DFT results

exchange reaction TiHCl$_{3}$(g) + BH$_{3}$(g) → TiH$_{2}$Cl$_{2}$(g) + BH$_{2}$Cl(g) / ωB97X-D3(BJ) / distance between the newly bonded Ti and H atoms in the first product 1.67 Å / MBO(Ti–H) for the new bond in the first product 0.97 / Hirshfeld charge q(Ti) in the first product 0.48 e
gas-phase ligand exchange Ti(CH3)2Cp2 + BH3 → TiH(CH3)Cp2 + BH2CH3 / ωB97X-D3(BJ) / distance between the newly bonded Ti and H atoms in the first product 1.68 Å / MBO(Ti–H) for the new bond in the first product 0.90 / Hirshfeld charge q(Ti) in the first product 0.29 e / interatomic distance R(B-C) of the newly created bond in the second product 1.56 Å / Mayer bond order (MBO) of the newly formed B–C bond in the second product 1.16 / B Hirshfeld charge (product 2) 0.18 e
exchange reaction TiH$_{3}$F(g) + SiH$_{4}$(g) → TiH$_{4}$(g) + SiH$_{3}$F(g) / ωB97X-D3(BJ) / distance between the newly bonded Ti and H atoms in the first product 1.69 Å / MBO(Ti–H) for the new bond in the first product 0.97 / Hirshfeld charge q(Ti) in the first product 0.57 e / interatomic distance R(Si-F) of the newly created bond in the second product 1.61 Å / Mayer bond order (MBO) of the newly formed Si–F bond in the second product 1.06 / Si Hirshfeld charge (product 2) 0.43 e